Calculated properties

At the HISS level, RuFeTe4 [P2/m] shows a computed largest energy gap near the Fermi level of 1.308 eV and a computed energy gap between occupied and unoccupied states of 1.308 eV.